Relaxed structures from a DFT study of these cases:
- B on Si's site with added H near the interface of HfO2 on Si(001)
- B on Si's site near the interface of HfO2 on Si(001)

They can include metastable forms and reference structures, such as a clean host or a free molecule. Learned potentials proposed many of the starting structures, and made any amorphous part.

A periodic cell (BH5Hf39O90Si103, charge -2), relaxed in r2SCAN:
238
Lattice="10.8885 0 0 0 10.8885 0 -0.3885 -0.5417 31.6355" pbc="T T T"
O 1.343 9.344 0.164
O 1.205 4.152 0.282
Si 7.641 8.384 0.401
Si 0.172 10.474 0.413
Si 5.368 10.717 0.45
Si 2.414 3.072 0.567
Si 5.839 4.973 0.737
Si 10.876 5.187 0.668
Si 2.401 8.219 0.719
Si 7.452 3.177 0.759
Si 1.242 1.31 1.701
Si 9.335 9.476 1.715
Si 6.542 1.339 1.874
Si 6.701 6.796 1.916
Si 3.936 9.505 1.907
Si 9.313 4.027 1.95
Si 3.987 4.104 1.952
Si 1.143 6.745 1.996
Si 8.026 -0.015 3.137
Si 2.557 0.016 3.209
Si 10.735 2.603 3.174
Si 10.634 8.152 3.235
Si 5.227 2.659 3.322
Si 2.597 5.442 3.299
Si 8.059 5.474 3.323
Si 5.29 8.125 3.256
Si 9.367 1.304 4.579
Si 1.205 4.013 4.565
Si 6.641 4.069 4.619
Si 1.164 9.522 4.564
Si 6.675 9.522 4.555
Si 3.88 1.313 4.67
Si 3.921 6.803 4.66
Si 9.389 6.804 4.695
Si 8.025 2.689 5.946
Si 5.297 -0.05 5.958
Si 10.705 -0.034 5.966
Si 2.539 2.694 5.993
Si 5.278 5.425 5.997
Si 10.772 5.397 5.959
Si 2.534 8.166 5.962
Si 7.995 8.181 5.971
Si 1.179 1.325 7.336
Si 6.65 1.329 7.323
Si 9.394 4.051 7.316
Si 1.216 6.767 7.348
Si 6.636 6.829 7.329
Si 3.926 9.489 7.332
Si 3.916 4.053 7.361
Si 9.354 9.506 7.36
Si 8.044 5.474 8.611
Si 2.57 -0.027 8.66
Si 7.978 -0.032 8.711
Si 5.291 2.68 8.695
Si 10.741 2.705 8.697
Si 2.571 5.414 8.727
Si 5.259 8.133 8.724
Si 10.722 8.13 8.687
Si 9.394 1.309 10.036
Si 6.659 4.157 9.953
Si 1.224 9.491 10.022
Si 3.896 1.32 10.061
Si 1.216 4.038 10.102
Si 3.947 6.733 10.114
Si 9.372 6.767 10.062
Si 6.597 9.516 10.104
Si 8.181 2.911 11.22
Si -0.115 -0.03 11.367
Si 10.736 5.413 11.426
Si 2.545 8.112 11.392
Si 7.953 8.088 11.391
Si 5.172 -0.05 11.46
Si 2.599 2.685 11.466
Si 5.296 5.329 11.459
H 6.891 2.207 11.821
Si 9.355 9.496 12.619
Si 1.207 1.313 12.809
Si 1.269 6.722 12.778
Si 6.627 6.711 12.822
Si 3.835 9.452 12.828
Si 4.085 3.86 12.903
Si 9.388 4.089 12.857
Si 6.212 1.368 13.042
Si 7.989 0.104 13.774
Si 10.69 8.125 13.95
Si 2.72 5.351 14.081
Si 5.222 8.073 14.143
Si 2.565 0.001 14.221
Si -0.107 2.718 14.18
B 5.197 2.692 14.184
Si 7.931 5.32 14.236
Si 6.679 9.626 15.116
Si 9.232 1.334 15.309
Si 9.449 6.738 15.399
Si 1.116 9.424 15.417
Si 4.069 1.437 15.456
Si 6.409 3.851 15.451
Si 1.33 4.1 15.522
Si 3.933 6.698 15.646
Si 8.115 8.355 16.371
Si 10.318 10.597 16.519
Si 1.982 7.614 16.627
Si 5.543 0.017 16.703
Si 7.624 2.301 16.731
Si 0.337 5.875 16.686
Si 2.931 2.956 16.87
Si 5.152 5.142 17.063
O 9.17 9.486 17.186
O 6.983 7.679 17.294
O 6.657 1.077 17.354
O 4.017 4.009 17.656
H 8.293 2.942 17.898
O 4.973 9.912 17.929
O 10.589 0.413 18.003
H 2.161 8.05 18.034
O -0.014 5.422 18.211
O 2.371 2.287 18.276
O 5.803 5.713 18.478
Hf 5.972 8 18.97
Hf 9.217 10.224 19.267
Hf 0.983 1.381 19.416
O 7.697 8.986 19.397
O 1.667 10.285 19.535
O 3.91 7.883 19.557
Hf 3.676 9.997 19.66
O 10.575 2.835 19.768
O 8.587 6.158 19.843
O 8.081 0.893 19.867
O 4.304 1.065 19.931
Hf 10.121 4.858 19.932
O 5.953 3.004 20.018
Hf 3.909 3.174 20.107
O 10.095 8.747 20.294
Hf 6.815 4.962 20.377
O 2.458 4.561 20.458
O 8.491 3.776 20.605
O 5.473 9.743 20.607
Hf 6.235 0.92 20.739
O 6.503 7.124 20.694
O 10.478 0.375 20.765
O 2.063 1.967 21.044
O 4.799 5.068 20.995
Hf 3.335 6.622 21.104
Hf 8.362 7.841 21.14
Hf 9.208 2.018 21.338
O 0.333 5.274 21.532
Hf 0.852 9.585 21.455
O 1.511 7.647 21.563
O 2.946 10.075 21.618
O 7.603 9.901 21.886
O 7.317 1.95 22.155
O 4.014 2.905 22.191
Hf 1.665 3.803 22.251
O 4.419 7.668 22.306
O 6.884 4.969 22.45
O 9.131 6.36 22.416
O -0.233 2.821 22.544
O 5.246 0.502 22.625
Hf 3.201 0.889 22.693
Hf 5.683 9.129 22.724
O 3.033 5.437 22.913
O 10.179 8.741 22.85
Hf 0.156 6.766 22.982
Hf 5.012 4.526 23.17
O 7.39 7.96 23.226
O 1.061 -0.252 23.256
O 9.204 0.769 23.406
O 2.035 2.256 23.662
Hf 8.611 9.75 23.698
Hf 7.818 6.008 23.994
Hf 0.204 1.48 24.069
Hf 6.795 1.494 24.063
O 0.863 5.044 24.05
O 5.994 3.249 24.341
O 1.644 7.729 24.335
O 6.649 10.363 24.424
O 3.311 -0.241 24.464
O 5.712 5.985 24.502
O 4.959 8.587 24.744
O 9.936 6.657 24.833
Hf 2.62 5.984 24.93
O 3.659 4.228 25.084
O 8.539 4.422 25.205
Hf 1.666 9.588 25.236
O 0.244 2.861 25.53
O 5.131 1.357 25.59
O 8.843 9.616 25.696
O 0.735 0.408 25.786
O 7.983 1.515 25.764
Hf 10.511 4.808 25.757
O 7.647 7.044 25.826
Hf 4.795 10.285 25.867
Hf 5.671 7.256 26.084
Hf 4.364 2.992 26.415
O 1.41 5.655 26.536
O 3.659 6.823 26.484
Hf 9.411 7.776 26.555
O 0.345 8.719 26.708
Hf 7.795 3.285 26.843
O 3.061 9.497 26.765
O 5.933 4.175 26.89
O 6.226 9.201 27.042
Hf 8.005 -0.136 27.305
Hf 0.476 1.826 27.351
O 2.499 2.691 27.354
O 9.773 3.383 27.351
O 9.892 5.996 27.506
O 4.501 0.329 27.937
O 9.821 0.492 27.858
O 7.108 1.701 28.029
Hf 2.331 6.657 28.107
O 6.114 6.73 28.111
O 8.901 8.895 28.209
O 1.437 0.218 28.544
O 7.825 4.329 28.738
O 3.672 5.28 28.683
Hf -0.069 9.719 28.689
O 4.733 2.947 28.774
Hf 3.128 9.928 28.783
Hf 5.851 4.884 28.886
Hf 10.083 4.625 29.022
O 1.643 8.455 28.976
O 0.52 2.97 29.094
O 6.94 -0.45 29.184
Hf 2.494 3.614 29.174
O 1.196 5.362 29.176
O 4.383 8.45 29.245
Hf 6.367 8.474 29.186
Hf 5.64 1.162 29.288
O 7.488 7.363 30.502
O 10.229 10.228 30.521
O 4.45 -0.023 30.659
O 2.775 2.43 30.755
O 5.381 4.859 30.805
H 7.255 2.29 30.908
O 9.786 5.106 30.919
H 2.664 6.996 31.197
O 6.092 9.023 31.587

A periodic cell (BH5Hf39O90Si103, charge -1, net moment 1 μB), relaxed in r2SCAN:
238
Lattice="10.8885 0 0 0 10.8885 0 -0.3885 -0.5417 31.6355" pbc="T T T"
O 1.329 9.345 0.159
O 1.19 4.151 0.278
Si 7.636 8.387 0.389
Si 0.159 10.476 0.399
Si 5.362 10.718 0.435
Si 2.403 3.075 0.551
Si 7.439 3.176 0.747
Si 5.826 4.973 0.723
Si 10.863 5.19 0.653
Si 2.39 8.218 0.699
Si 1.23 1.313 1.683
Si 9.324 9.481 1.703
Si 6.529 1.339 1.863
Si 9.299 4.029 1.933
Si 3.972 4.107 1.938
Si 6.69 6.796 1.897
Si 3.926 9.506 1.885
Si 1.133 6.748 1.98
Si 8.01 -0.018 3.128
Si 2.546 0.018 3.187
Si 10.721 2.604 3.155
Si 5.279 8.125 3.235
Si 10.623 8.155 3.219
Si 5.212 2.663 3.307
Si 2.58 5.442 3.286
Si 8.043 5.475 3.305
Si 1.183 4.015 4.548
Si 1.154 9.528 4.54
Si 6.66 9.513 4.543
Si 9.352 1.309 4.56
Si 6.625 4.073 4.598
Si 3.909 6.807 4.636
Si 3.864 1.315 4.65
Si 9.372 6.806 4.673
Si 5.284 -0.048 5.94
Si 10.695 -0.03 5.948
Si 8.005 2.697 5.931
Si 10.746 5.397 5.949
Si 2.52 8.171 5.939
Si 2.511 2.695 5.981
Si 5.262 5.425 5.982
Si 7.978 8.17 5.971
Si 1.147 1.336 7.332
Si 6.635 1.332 7.3
Si 3.894 4.052 7.338
Si 9.364 4.057 7.312
Si 1.201 6.772 7.316
Si 6.625 6.805 7.33
Si 3.906 9.496 7.31
Si 9.347 9.508 7.339
Si 2.547 -0.019 8.652
Si 7.987 -0.009 8.696
Si 5.271 2.678 8.676
Si 10.701 2.707 8.712
Si 2.541 5.417 8.708
Si 7.997 5.431 8.657
Si 5.248 8.141 8.704
Si 10.713 8.126 8.673
Si 3.879 1.327 10.044
Si 6.63 4.078 10.009
Si 9.35 6.776 10.046
Si 1.199 9.504 10.01
Si 9.322 1.368 10.078
Si 1.188 4.051 10.095
Si 3.906 6.762 10.08
Si 6.585 9.549 10.061
Si -0.134 0.005 11.362
Si 7.947 2.743 11.432
Si 5.222 5.329 11.418
Si 10.701 5.414 11.445
Si 2.548 8.155 11.392
Si 7.957 8.151 11.354
Si 5.238 0.027 11.454
Si 2.586 2.699 11.46
H 7.708 5.639 11.871
Si 9.344 9.529 12.62
Si 6.737 6.613 12.717
Si 1.225 1.309 12.81
Si 6.435 1.568 12.814
Si 9.36 4.044 12.84
Si 1.256 6.748 12.752
Si 3.899 9.474 12.8
Si 4.067 3.877 12.906
Si 7.941 0.1 13.809
Si 10.689 8.142 13.977
B 5.26 2.689 14.124
Si 2.688 5.36 14.104
Si 5.235 8.049 14.134
Si 2.608 -0.004 14.22
Si -0.102 2.704 14.182
Si 7.982 5.279 14.309
Si 6.692 9.572 15.131
Si 9.242 1.317 15.312
Si 4.123 1.451 15.414
Si 9.468 6.736 15.437
Si 1.149 9.432 15.431
Si 6.418 3.836 15.465
Si 1.329 4.076 15.538
Si 3.94 6.694 15.649
Si 8.126 8.337 16.422
Si 10.335 10.595 16.547
Si 5.546 -0.002 16.705
Si 0.366 5.863 16.723
Si 2.004 7.62 16.654
Si 7.637 2.281 16.751
Si 2.954 2.93 16.867
Si 5.158 5.128 17.083
O 9.19 9.476 17.201
O 6.683 1.036 17.349
O 6.981 7.661 17.322
O 4.016 3.996 17.655
H 8.293 2.92 17.925
O 4.961 9.91 17.925
O 10.586 0.421 18.019
H 2.171 8.053 18.06
O 2.374 2.24 18.245
O 0.02 5.434 18.247
O 5.796 5.703 18.494
Hf 5.972 7.998 19.005
Hf 9.223 10.227 19.289
Hf 0.993 1.385 19.431
O 7.707 8.985 19.403
O 1.668 10.281 19.535
O 3.911 7.878 19.561
Hf 3.676 9.998 19.667
O 10.584 2.837 19.772
O 8.591 6.152 19.841
O 8.09 0.898 19.875
O 4.32 1.059 19.934
O 5.97 2.998 20.021
Hf 10.126 4.856 19.958
Hf 3.932 3.169 20.141
O 10.106 8.742 20.297
Hf 6.827 4.952 20.395
O 2.472 4.551 20.464
O 8.503 3.773 20.629
O 5.481 9.726 20.6
O 6.514 7.117 20.712
O 10.487 0.373 20.774
Hf 6.247 0.903 20.751
O 2.081 1.965 21.048
O 4.81 5.059 21.011
Hf 3.337 6.613 21.113
Hf 8.377 7.838 21.149
Hf 9.213 2.011 21.357
O 0.35 5.273 21.543
Hf 0.859 9.579 21.461
O 1.519 7.643 21.567
O 2.951 10.069 21.619
O 7.609 9.903 21.883
O 7.317 1.943 22.165
O 4.035 2.891 22.208
Hf 1.674 3.8 22.263
O 4.424 7.662 22.309
O 9.141 6.35 22.411
O -0.221 2.82 22.549
O 6.895 4.957 22.462
O 5.251 0.481 22.628
Hf 3.208 0.877 22.706
Hf 5.691 9.118 22.731
O 10.183 8.736 22.848
O 3.041 5.432 22.917
Hf 0.165 6.765 22.989
Hf 5.022 4.523 23.186
O 7.405 7.96 23.227
O 1.07 -0.256 23.258
O 9.216 0.769 23.399
O 2.044 2.251 23.668
Hf 8.618 9.752 23.7
Hf 7.83 6.007 23.997
Hf 0.212 1.477 24.074
Hf 6.794 1.49 24.072
O 0.87 5.041 24.054
O 1.647 7.727 24.337
O 6.003 3.25 24.365
O 6.663 10.358 24.428
O 3.313 -0.25 24.469
O 5.722 5.986 24.502
O 4.967 8.584 24.741
O 9.941 6.656 24.832
Hf 2.626 5.984 24.934
O 3.666 4.229 25.083
O 8.547 4.42 25.203
Hf 1.668 9.583 25.242
O 0.251 2.859 25.531
O 5.132 1.348 25.582
O 8.858 9.616 25.694
O 0.738 0.404 25.789
O 7.993 1.514 25.76
Hf 10.518 4.805 25.757
O 7.653 7.043 25.827
Hf 4.798 10.279 25.87
Hf 5.676 7.253 26.084
Hf 4.373 2.99 26.408
O 1.415 5.654 26.537
O 3.664 6.825 26.483
Hf 9.414 7.774 26.556
O 0.352 8.713 26.716
Hf 7.798 3.287 26.836
O 3.065 9.49 26.768
O 5.936 4.179 26.889
O 6.233 9.198 27.04
Hf 8.012 -0.135 27.3
O 2.506 2.692 27.346
O 9.775 3.381 27.349
Hf 0.48 1.826 27.352
O 9.896 5.993 27.504
O 4.503 0.328 27.929
O 9.825 0.492 27.856
O 7.106 1.702 28.017
Hf 2.332 6.661 28.106
O 6.119 6.73 28.107
O 8.903 8.895 28.207
O 1.439 0.218 28.545
O 7.827 4.327 28.735
O 3.675 5.285 28.678
Hf -0.066 9.718 28.684
O 4.734 2.949 28.769
Hf 3.13 9.929 28.782
Hf 5.856 4.886 28.878
Hf 10.086 4.625 29.015
O 1.648 8.458 28.983
O 0.527 2.973 29.09
O 6.943 -0.446 29.181
Hf 2.501 3.618 29.162
O 1.199 5.365 29.177
O 4.391 8.455 29.246
Hf 6.372 8.477 29.172
Hf 5.642 1.163 29.275
O 7.489 7.364 30.495
O 10.215 10.233 30.512
O 4.444 -0.017 30.652
O 2.773 2.435 30.749
O 5.369 4.86 30.797
H 7.254 2.288 30.901
O 9.774 5.115 30.911
H 2.654 6.993 31.181
O 6.091 9.028 31.587

A periodic cell (BH5Hf39O90Si103), relaxed in r2SCAN:
238
Lattice="10.8885 0 0 0 10.8885 0 -0.3885 -0.5417 31.6355" pbc="T T T"
O 1.325 9.339 0.161
O 1.186 4.143 0.286
Si 7.635 8.385 0.387
Si 0.158 10.473 0.396
Si 5.362 10.717 0.431
Si 2.403 3.071 0.545
Si 7.44 3.172 0.742
Si 5.825 4.967 0.719
Si 10.862 5.186 0.651
Si 2.389 8.213 0.692
Si 1.229 1.308 1.677
Si 9.325 9.477 1.7
Si 6.529 1.337 1.859
Si 9.296 4.025 1.929
Si 3.972 4.102 1.934
Si 6.688 6.79 1.892
Si 3.924 9.501 1.878
Si 1.133 6.743 1.975
Si 8.009 -0.022 3.121
Si 10.718 2.598 3.146
Si 2.543 0.011 3.179
Si 5.274 8.117 3.226
Si 10.624 8.15 3.212
Si 5.21 2.657 3.301
Si 2.578 5.437 3.279
Si 8.04 5.469 3.299
Si 1.179 4.009 4.536
Si 1.152 9.523 4.534
Si 6.658 9.504 4.528
Si 3.861 1.308 4.64
Si 9.35 1.303 4.553
Si 6.623 4.064 4.591
Si 3.903 6.803 4.63
Si 9.369 6.802 4.662
Si 5.279 -0.064 5.921
Si 10.692 -0.036 5.941
Si 8.002 2.688 5.925
Si 10.741 5.391 5.934
Si 2.514 8.166 5.935
Si 2.504 2.686 5.965
Si 5.259 5.419 5.968
Si 7.978 8.168 5.958
Si 1.144 1.331 7.322
Si 6.633 1.305 7.281
Si 3.886 4.047 7.315
Si 9.363 4.051 7.298
Si 1.181 6.772 7.307
Si 6.622 6.802 7.311
Si 3.904 9.492 7.302
Si 9.34 9.505 7.332
Si 2.542 -0.026 8.641
Si 5.247 2.64 8.634
Si 7.996 5.434 8.635
Si 7.982 -0.023 8.697
Si 10.696 2.702 8.699
Si 2.523 5.407 8.682
Si 5.261 8.139 8.69
Si 10.697 8.127 8.675
Si 6.65 4.014 9.935
Si 3.873 1.313 10.039
Si 3.883 6.777 10.039
Si 1.2 9.5 10.004
Si 9.323 1.362 10.067
Si 1.185 4.044 10.08
Si 9.348 6.754 10.05
Si 6.587 9.529 10.074
Si 5.067 5.136 11.244
Si -0.12 0.018 11.352
Si 2.572 2.691 11.448
Si 7.943 2.732 11.421
Si 10.717 5.416 11.433
Si 2.545 8.156 11.396
Si 8.001 8.166 11.38
Si 5.243 0.029 11.451
H 6.232 5.962 11.95
Si 9.373 9.564 12.635
Si 1.197 1.338 12.815
Si 6.43 1.575 12.811
Si 9.338 4.077 12.803
Si 1.246 6.762 12.756
Si 3.868 9.517 12.791
Si 4.036 3.858 12.931
Si 6.83 6.949 13.049
Si 7.943 0.121 13.811
Si 10.697 8.163 13.995
B 5.264 2.696 14.122
Si 2.679 5.384 14.106
Si 2.584 0.029 14.221
Si -0.14 2.744 14.177
Si 5.165 8.124 14.192
Si 7.995 5.319 14.309
Si 6.701 9.61 15.155
Si 9.235 1.339 15.322
Si 4.122 1.464 15.41
Si 1.151 9.452 15.448
Si 6.413 3.866 15.453
Si 1.32 4.09 15.531
Si 9.487 6.756 15.464
Si 3.92 6.705 15.673
Si 8.123 8.348 16.441
Si 10.332 -0.275 16.559
Si 5.543 0.032 16.72
Si 0.373 5.872 16.742
Si 1.995 7.638 16.676
Si 7.633 2.317 16.754
Si 2.946 2.934 16.859
Si 5.153 5.141 17.088
O 9.186 9.493 17.197
O 6.958 7.676 17.311
O 6.662 1.091 17.351
O 4.005 4.01 17.624
H 8.291 2.965 17.92
O 4.95 9.937 17.916
O 10.581 0.434 18.024
H 2.171 8.062 18.082
O 2.355 2.234 18.217
O 0.029 5.426 18.254
O 5.791 5.709 18.493
Hf 5.975 8.005 19.028
Hf 9.229 10.235 19.304
Hf 1.001 1.395 19.444
O 7.719 8.983 19.394
O 1.669 10.287 19.533
O 3.916 7.886 19.559
Hf 3.678 10.009 19.675
O 10.585 2.842 19.776
O 8.592 6.151 19.834
O 8.094 0.906 19.874
O 4.328 1.067 19.933
O 5.983 3.005 20.023
Hf 10.127 4.858 19.974
Hf 3.948 3.175 20.181
O 10.116 8.743 20.298
Hf 6.838 4.951 20.412
O 2.483 4.556 20.471
O 8.511 3.776 20.65
O 5.494 9.726 20.588
O 6.523 7.118 20.719
O 10.491 0.378 20.779
Hf 6.253 0.904 20.756
O 4.821 5.061 21.023
O 2.093 1.975 21.051
Hf 3.341 6.617 21.121
Hf 8.39 7.844 21.156
Hf 9.218 2.011 21.373
O 0.361 5.279 21.547
Hf 0.866 9.581 21.466
O 1.528 7.647 21.569
O 2.957 10.073 21.619
O 7.626 9.9 21.874
O 7.317 1.942 22.172
O 4.052 2.888 22.225
Hf 1.677 3.808 22.275
O 4.431 7.67 22.308
O 9.149 6.351 22.407
O 6.905 4.955 22.473
O 5.253 0.471 22.627
O -0.214 2.827 22.552
Hf 3.21 0.872 22.722
Hf 5.703 9.119 22.736
O 10.192 8.739 22.847
O 3.049 5.438 22.921
Hf 0.172 6.77 22.995
Hf 5.03 4.53 23.203
O 7.419 7.964 23.228
O 1.08 -0.248 23.257
O 9.227 0.773 23.394
O 2.05 2.256 23.672
Hf 8.627 9.758 23.704
Hf 7.842 6.011 24.003
Hf 0.219 1.481 24.08
Hf 6.797 1.493 24.082
O 0.877 5.044 24.057
O 1.651 7.731 24.339
O 6.007 3.255 24.384
O 6.678 10.36 24.423
O 3.316 -0.251 24.476
O 5.733 5.994 24.504
O 4.978 8.59 24.741
O 9.945 6.659 24.832
Hf 2.631 5.991 24.94
O 3.674 4.236 25.084
O 8.554 4.424 25.205
Hf 1.671 9.583 25.251
O 0.259 2.862 25.535
O 5.137 1.345 25.58
O 8.871 9.62 25.696
O 0.741 0.405 25.791
O 8.003 1.517 25.759
Hf 10.525 4.806 25.76
O 7.66 7.048 25.83
Hf 4.8 10.279 25.877
Hf 5.684 7.258 26.087
Hf 4.384 2.993 26.405
O 1.421 5.659 26.54
O 3.67 6.832 26.485
Hf 9.42 7.775 26.561
O 0.359 8.713 26.724
Hf 7.805 3.292 26.838
O 3.069 9.491 26.773
O 5.942 4.186 26.892
O 6.24 9.202 27.041
Hf 8.02 -0.131 27.302
O 2.515 2.695 27.344
Hf 0.488 1.829 27.356
O 9.782 3.384 27.352
O 9.903 5.995 27.505
O 4.507 0.33 27.93
O 9.832 0.495 27.859
O 7.109 1.704 28.014
Hf 2.338 6.666 28.109
O 6.127 6.734 28.107
O 8.906 8.898 28.209
O 1.445 0.221 28.549
O 7.833 4.329 28.737
O 3.682 5.291 28.678
Hf -0.059 9.721 28.684
O 4.74 2.952 28.769
Hf 3.135 9.932 28.789
Hf 5.862 4.89 28.877
Hf 10.094 4.627 29.015
O 1.656 8.462 28.992
O 0.536 2.977 29.091
O 6.949 -0.442 29.184
Hf 2.512 3.622 29.158
O 1.206 5.369 29.181
Hf 6.381 8.481 29.169
Hf 5.647 1.166 29.272
O 4.402 8.46 29.25
O 7.49 7.362 30.497
O 10.214 10.235 30.513
O 4.445 -0.015 30.654
O 2.777 2.437 30.749
O 5.365 4.859 30.797
H 7.264 2.283 30.9
O 9.773 5.115 30.913
H 2.654 6.987 31.177
O 6.095 9.029 31.595

A periodic cell (BH5Hf39O90Si103), relaxed in r2SCAN:
238
Lattice="10.8885 0 0 0 10.8885 0 -0.3885 -0.5417 31.6355" pbc="T T T"
O 1.341 9.355 0.158
O 1.195 4.153 0.284
Si 7.644 8.394 0.386
Si 0.167 10.482 0.395
Si 5.373 10.728 0.436
Si 2.41 3.079 0.545
Si 10.87 5.195 0.65
Si 7.455 3.187 0.739
Si 5.837 4.979 0.718
Si 2.403 8.226 0.69
Si 1.24 1.317 1.679
Si 9.336 9.484 1.698
Si 6.546 1.351 1.855
Si 9.309 4.035 1.933
Si 3.985 4.11 1.93
Si 6.7 6.802 1.895
Si 3.936 9.511 1.882
Si 1.145 6.754 1.969
Si 8.025 -0.008 3.115
Si 2.555 0.021 3.181
Si 10.735 2.61 3.15
Si 5.288 8.131 3.232
Si 10.637 8.159 3.208
Si 5.227 2.668 3.298
Si 2.595 5.45 3.273
Si 8.055 5.48 3.301
Si 1.203 4.022 4.535
Si 1.163 9.529 4.534
Si 6.672 9.528 4.527
Si 3.881 1.318 4.637
Si 9.365 1.312 4.551
Si 6.636 4.076 4.592
Si 3.917 6.812 4.631
Si 9.388 6.812 4.662
Si 5.294 -0.044 5.933
Si 10.705 -0.028 5.94
Si 8.016 2.696 5.921
Si 10.77 5.405 5.933
Si 2.527 8.174 5.936
Si 7.992 8.187 5.945
Si 2.536 2.702 5.964
Si 5.273 5.429 5.972
Si 1.176 1.337 7.304
Si 6.643 1.337 7.295
Si 3.909 4.058 7.334
Si 9.385 4.061 7.28
Si 1.21 6.776 7.321
Si 6.631 6.834 7.296
Si 3.916 9.499 7.302
Si 9.351 9.511 7.33
Si 2.563 -0.014 8.642
Si 8.033 5.476 8.591
Si 7.971 -0.028 8.689
Si 5.288 2.684 8.68
Si 10.739 2.718 8.67
Si 2.561 5.421 8.707
Si 5.251 8.138 8.697
Si 10.717 8.137 8.671
Si 6.664 4.151 9.939
Si 3.886 1.333 10.048
Si 9.391 1.319 10.005
Si 9.358 6.774 10.039
Si 1.22 9.499 10
Si 1.208 4.046 10.082
Si 3.942 6.741 10.088
Si 6.593 9.512 10.077
Si 8.179 2.907 11.224
Si -0.118 -0.017 11.363
Si 10.72 5.416 11.419
Si 2.543 8.125 11.38
Si 7.934 8.086 11.385
Si 5.171 -0.051 11.452
Si 2.584 2.696 11.463
Si 5.291 5.334 11.451
H 6.85 2.223 11.774
Si 9.335 9.506 12.596
Si 1.203 1.322 12.809
Si 1.245 6.749 12.755
Si 6.61 6.717 12.823
Si 3.829 9.454 12.824
Si 4.065 3.877 12.896
Si 9.372 4.093 12.858
Si 6.238 1.383 13.006
Si 7.981 0.104 13.816
Si 10.673 8.143 13.981
Si 2.69 5.371 14.1
Si 2.561 0.004 14.23
Si -0.118 2.721 14.188
B 5.203 2.691 14.17
Si 7.913 5.326 14.248
Si 5.205 8.076 14.158
Si 6.664 9.615 15.143
Si 9.232 1.345 15.333
Si 4.062 1.449 15.45
Si 9.423 6.743 15.423
Si 1.119 9.432 15.442
Si 6.4 3.856 15.461
Si 1.31 4.102 15.527
Si 3.911 6.713 15.664
Si 8.092 8.354 16.421
Si 10.314 10.6 16.559
Si 5.52 0.026 16.723
Si 0.317 5.872 16.717
Si 1.965 7.62 16.667
Si 7.615 2.312 16.762
Si 2.911 2.95 16.875
Si 5.132 5.147 17.084
O 9.163 9.483 17.191
O 6.934 7.682 17.301
O 6.647 1.081 17.35
O 3.99 4.012 17.627
H 8.284 2.949 17.927
O 4.937 9.926 17.92
O 10.564 0.422 18.023
H 2.126 8.042 18.076
O 2.331 2.256 18.238
O -0.017 5.415 18.231
O 5.776 5.711 18.488
Hf 5.955 8.002 19.02
Hf 9.207 10.23 19.303
Hf 0.978 1.39 19.449
O 7.698 8.978 19.391
O 1.651 10.284 19.533
O 3.896 7.884 19.555
Hf 3.659 10.004 19.677
O 10.562 2.836 19.774
O 8.571 6.149 19.834
O 8.073 0.903 19.873
O 4.306 1.065 19.927
O 5.961 3.003 20.019
Hf 10.106 4.855 19.965
Hf 3.924 3.173 20.174
O 10.095 8.74 20.298
Hf 6.817 4.951 20.408
O 2.46 4.555 20.468
O 8.49 3.775 20.644
O 5.475 9.726 20.589
O 6.501 7.117 20.716
O 10.47 0.373 20.779
Hf 6.231 0.906 20.753
O 4.799 5.059 21.017
O 2.071 1.971 21.053
Hf 3.323 6.616 21.118
Hf 8.367 7.84 21.154
Hf 9.197 2.009 21.371
O 0.337 5.277 21.541
Hf 0.846 9.578 21.466
O 1.509 7.645 21.566
O 2.938 10.072 21.619
O 7.61 9.896 21.871
O 7.297 1.943 22.17
O 4.032 2.887 22.22
Hf 1.656 3.807 22.272
O 4.412 7.67 22.307
O 9.129 6.351 22.407
O 6.885 4.954 22.47
O 5.235 0.471 22.625
O -0.234 2.825 22.551
Hf 3.191 0.872 22.721
Hf 5.685 9.119 22.733
O 10.176 8.738 22.847
O 3.03 5.437 22.917
Hf 0.152 6.767 22.991
Hf 5.01 4.529 23.198
O 7.399 7.963 23.227
O 1.062 -0.249 23.257
O 9.207 0.773 23.392
O 2.031 2.256 23.67
Hf 8.61 9.756 23.701
Hf 7.823 6.009 24.001
Hf 0.2 1.48 24.079
Hf 6.782 1.493 24.081
O 0.86 5.043 24.052
O 1.634 7.732 24.335
O 5.984 3.253 24.382
O 6.662 10.36 24.419
O 3.3 -0.249 24.476
O 5.715 5.993 24.502
O 4.962 8.59 24.739
O 9.929 6.658 24.83
Hf 2.615 5.992 24.936
O 3.656 4.237 25.079
O 8.539 4.422 25.202
Hf 1.656 9.583 25.248
O 0.244 2.862 25.533
O 5.125 1.344 25.581
O 8.856 9.62 25.693
O 0.727 0.405 25.79
O 7.989 1.519 25.757
Hf 10.509 4.806 25.757
O 7.645 7.046 25.828
Hf 4.787 10.279 25.876
Hf 5.669 7.258 26.085
Hf 4.374 2.997 26.399
O 1.406 5.658 26.536
O 3.655 6.831 26.482
Hf 9.405 7.776 26.558
O 0.346 8.712 26.722
Hf 7.793 3.294 26.839
O 3.057 9.49 26.772
O 5.931 4.19 26.888
O 6.228 9.204 27.038
Hf 8.008 -0.128 27.299
O 2.504 2.697 27.34
Hf 0.477 1.83 27.354
O 9.77 3.385 27.351
O 9.889 5.996 27.503
O 4.495 0.332 27.93
O 9.82 0.496 27.858
O 7.099 1.708 28.013
Hf 2.321 6.664 28.104
O 6.113 6.738 28.106
O 8.893 8.899 28.208
O 1.434 0.222 28.546
O 7.821 4.332 28.736
O 3.668 5.294 28.678
Hf -0.07 9.722 28.681
O 4.73 2.957 28.766
Hf 3.124 9.93 28.785
Hf 5.85 4.893 28.875
Hf 10.083 4.628 29.015
O 1.646 8.461 28.987
O 0.526 2.977 29.09
O 6.941 -0.438 29.18
Hf 2.501 3.623 29.155
O 1.193 5.369 29.177
Hf 6.378 8.485 29.167
Hf 5.634 1.17 29.27
O 4.399 8.472 29.259
O 7.492 7.37 30.495
O 10.215 10.237 30.513
O 4.451 -0.002 30.663
O 2.777 2.439 30.744
O 5.367 4.871 30.797
H 7.281 2.298 30.898
O 9.772 5.117 30.914
H 2.668 7.002 31.173
O 6.103 9.038 31.598
